{"compound": "half-Heusler TiIrAs", "space_group": "F-43m, #216", "system": "pressure: 2 GPa", "method": "SevenNet-0 (machine-learned potential)", "remark": "without LO-TO splitting", "highest Γ-point phonon frequency [1/cm]": 229}